{"compound": "Ru(0001), with a full layer of H in fcc hollows", "system": "F atom (in C4HF6; bonded to C; F-C 1.31 Å; one of 2 alike) of reacted hexafluorobutadiene (turned into C4HF6 (with H from the slab, on Ru)), coverage 0.99 per nm²", "method": "r²SCAN ΔSCF on r²SCAN+rVV10 geometries", "remark": "not checked against measurements; other products may be lower", "chemical shift ΔEb of the F 1s photoelectron line against C4F6 vapour (F on C, 1.31 Å from its non-hydrogen neighbour) once the substrate's work function before adsorption is added [eV]": -2.16, "initial-state part of the F 1s shift (relative to F bonded to C in gaseous C4F6, 1.31 Å from its heavy neighbour, after adding the adsorbate-free surface's work function) [eV]": -0.05, "final-state (screening) part of the F 1s shift (relative to F bonded to C in gaseous C4F6, 1.31 Å from its heavy neighbour, after adding the adsorbate-free surface's work function) [eV]": -2.11}
{"compound": "a-In-Ga-O (cation ratio In:Ga = 1:2)", "system": "O atom (neighbours Ga at 1.80 Å (which has 3 O), Ga at 1.84 Å (4 O), In at 2.17 Å (6 O); 3.1 Å from the defect) at an O vacancy (charge +1; the missing O was bonded to 1 In and 3 Ga; nearest metals Ga at 1.8 Å, Ga at 1.8 Å, Ga at 2.3 Å, In at 2.8 Å and Ga at 3.1 Å)", "method": "r2SCAN", "remark": "a learned potential made the glass; this form is never the stable one in HSE06", "s-projected atomic spin population (PAW sphere) [electrons]": 0.005, "p-electron spin moment of the atom within its PAW sphere [electrons]": 0.034}
{"compound": "gas-phase dissociation SiH2(NsBu2)⁺ → SiH2⁺ + NsBu2", "method": "ωB97M-V//ωB97X-D3(BJ)", "remark": "not checked against measurements", "energy of dissociation at 0 K [eV]": 5.96}
{"compound": "t-HfO2:La (P42/nmc) with 6.25% La on the cation sublattice and 1.56% charge-compensating V_O on the O sublattice", "system": "film constrained in plane to the (111) net of the polar phase, biaxially strained by -2%, own lowest-energy orientation, alloy modeled by one Hf30La2O63 SQS", "method": "r2SCAN", "remark": "the same calculation in r2SCAN+rVV10 missed its lab check; the tetragonal cell is distorted, and is tetragonal only on average", "mean static dielectric constant at fixed strain": 28.5, "static permittivity normal to the film at fixed strain, with its fourfold axis at about 55° to the film's normal": 32.8, "smallest principal component of the clamped static dielectric tensor": 23.4, "ε2^S (static, ε1^S ≤ ε2^S ≤ ε3^S, principal values)": 26.8, "largest principal static dielectric constant at fixed strain": 35.4}
{"compound": "trigonal lithium niobate", "system": "chromium replacing niobium", "method": "r²SCAN with HSE06 band edges", "remark": "a charge may not be stable; such peaks were too low in GaN; this method missed its lab check on levels", "vertical emission energy for radiative electron capture by the 0 state [eV]": 1.50}
{"compound": "gas-phase reaction AlH2(CH3O) → AlH3 + HCHO", "method": "optB88-vdW//PBE0-D3(BJ)", "remark": "the same calculation in ωB97M-V missed its lab check on main-group barriers; the saddle lies below the separated products", "ΔH‡_298 (single step) [kJ/mol]": 169.3}
{"compound": "reaction CH3OH* + O* → CH3O* + OH* on the Mo(110) surface", "method": "harmonic transition-state theory on r²SCAN+rVV10//rev-vdW-DF2", "remark": "the same calculation in rev-vdW-DF2 missed its lab check on barriers", "log10 kb (s⁻¹ per site, unit coverages) at 300 °C": 7.8}
{"compound": "Si (silicon)", "system": "interstitial iridium atom, most stable geometry for each charge state", "method": "HSE06", "remark": "the spin is unsure", "lowest eigenvalue of the elastic dipole tensor in charge state +1, with the Fermi level at the VBM (positive for lattice expansion) [eV]": 3.7, "middle principal elastic dipole moment at charge +1, Fermi level at VBM (sign convention: positive expands the crystal) [eV]": 6.9, "P_max(q = +1, EF = E_VBM), largest eigenvalue of the elastic dipole tensor (positive = expansion) [eV]": 14.4}
{"compound": "Si–C bond cleavage in Si(OH)3-CH2SiH3 (SiC or SiCO cluster model) via acid hydrolysis with H3O⁺ in water", "system": "reactants plus 2 explicit H2O, etchant conc. 1 M, dissociative mechanism", "method": "ωB97M-V/SMD//B3LYP-D4", "remark": "this method missed its lab check; no saddle was found, so a constrained structure stands in for it; probably too high, as the hydronium must stay beside the bond", "second-step (Si–C bond scission) transition-state electronic energy relative to the reactants at infinite separation [kJ/mol]": 96.1}
{"compound": "am-InGaZnO4", "system": "O atom (bonded to 2 In and 2 Ga at 1.97 to 2.22 Å), undefected host, quenched structure no. 8", "method": "r²SCAN with semicore states", "remark": "such values missed their lab check; a learned potential made the glass", "electric quadrupole coupling constant C_Q of the O-17 nucleus [MHz]": 2.01}
{"compound": "amorphous multicomponent oxide with In, Ga and Zn cations in a mole ratio of 2:1:1", "system": "O atom (bonded to 3 In; 2.06 Å from the defect) at interstitial H (charge +1; as a hydroxyl; nearest metals Zn at 2.5 Å, In at 2.6 Å, In at 2.7 Å, In at 2.9 Å and In at 3.2 Å)", "method": "r2SCAN", "remark": "not checked against measurements; a learned potential made the glass; without the cell's charged background, about 0.2 eV higher per unit of positive charge; with the core hole its sign may differ", "initial-state O 1s core-level shift (CLS) from the mean O binding energy in the defect-free film [eV]": -0.19, "defect-induced initial-state shift in the O 1s binding energy of the same atom [eV]": 0.23}
{"compound": "amorphous Rh80N20", "system": "melt-quenched, atoms at rest", "method": "r²SCAN + Kubo-Greenwood on PBEsol geometries", "remark": "this method missed its lab check on glasses; some light atoms bonded to each other; a learned potential made the glass", "residual resistivity [μΩ·cm]": 96.5}
{"compound": "freestanding ZrO2 membrane with (111) faces and 3 cation layers, derived from the polar oIII polymorph (Pca2_1)", "system": "c as the polar axis, uptake of 4 H2O per surface in a 46 Å² cell", "method": "HSE06 on r²SCAN+rVV10 geometries", "remark": "not checked against measurements; some molecules are loosely bound and turn easily; sensitive to the arrangement of H; the k-mesh can miss a band edge", "E_vac − E_CBM(bulk) at the positive polar face [eV]": 0.77, "χ (bulk CBM, P⁻ surface) [eV]": 1.37}
{"compound": "perovskite-type BaTiO3 in which hafnium replaces 1 of the titanium atoms in 8 formula units", "system": "SG R3m, σij = 0, pseudocubic a ≤ b ≤ c", "method": "r²SCAN+rVV10", "remark": "not checked against measurements", "unit cell parameter a [Å]": 4.028, "b-axis lattice constant [Å]": 4.028, "c-axis lattice constant [Å]": 4.028, "V_cell/Z [Å³]": 65.35, "average bond angle at the anions bridging octahedra [degrees]": 172.9, "largest cell-angle deviation Δθ_max from 90° [degrees]": 0.1}
{"compound": "reaction RuF3* → RuF2* + F* on Ru/Si-terminated CsCl-type RuSi(110)", "method": "r²SCAN+rVV10//rev-vdW-DF2", "remark": "this method puts whole depositions too far uphill", "ΔrE for separately adsorbed species [eV]": -0.35}
{"compound": "SiOCH, modeled as methylated amorphous SiO2 with 2.8 Si-CH3 and 1.4 OH per nm²", "system": "reaction O-[C3H9Si]* + AlEt3 → O-AlEt2* + [C3H9Si]Et (AlEt3 = triethylaluminium) at a full inhibitor layer of (dimethylamino)trimethylsilane (bound by SiMe3(NMe2) + H* → SiC3H9* + C2H7N; 0.7 per nm²), supercell area 1.45 nm², p_gas = 10 Pa", "method": "transition-state theory on optB88-vdW//r²SCAN+rVV10", "remark": "not checked against measurements; one patch of a glass that a learned potential made; the slab may have a lower form; with estimated vibrations", "log10 of the surface reaction rate constant relative to the adsorbed state, k in s⁻¹, T = 250 °C": -5.1}